compound & space group & case & theory & remark & result \\
\hline
nonpolar o-phase (Pbcn) ZrO2 (010) film with 6 layers of metal ions and vacuum on both sides & - & H2O adsorbed on both surfaces at 2 per 26 Å² each, indexed to lattice parameters 5.0, 5.6 and 5.2 Å & HSE06 on r2SCAN+rVV10 geometries & not checked against measurements; the Pbcn crystal isn't quite a minimum; it may have no barrier to the lower form; sensitive to the arrangement of H; only metastable; the k-mesh can miss a band edge & electron affinity (from the bulk band edge, mean of both faces) 0.80 eV \\
Si–N bond-breaking reaction of Si(NHSiH3)(OH)2-NHSiH3 (a cluster representing silicon nitride) with HF and HCl in water & - & reactants plus 3 explicit H2O, preformed etchant complex conc. 1 M, associative mechanism & PBE0-D3(BJ)/SMD//B3LYP-D4 & this method missed its lab check; the change with temperature is unreliable; ωB97M-V's Si-N barriers are far below those from measured etch rates & log10 of the Eyring rate per bond in s⁻¹ (80 °C, 1 mol/L of preassociated etchant) 7.0 \\
γ-InSe (R3m) with Zn on 3.12% of the In sites (5.3×10²⁰ cm⁻³) & - & bulk layered crystal, periodic array of neutral dopants, site beside 3 Se and 1 In (in its layer's lower half, along z), at the undoped r2SCAN+rVV10 lattice, site symmetry 3m, no spin-orbit coupling & TASK on r2SCAN+rVV10 geometries & not checked against measurements; another form is close in energy, and other methods may prefer it & shift of the valence band edge on doping (aligned at the host's cores) 0.101 eV; spectral weight kept by the valence band edge 93 %; share of the valence band edge on Zn 2.1 %; shift of the conduction band edge on doping (aligned at the host's cores) 0.055 eV; spectral weight kept by the conduction band edge 98 %; share of the conduction band edge on Zn 0.5 % \\
TiAlN2 & I41/amd & Bi migration by the vacancy mechanism, an ordered alloy, on N's site, paired with a vacancy of N & r²SCAN & not checked against measurements & solute-vacancy binding energy (positive if they attract) 1.32 eV \\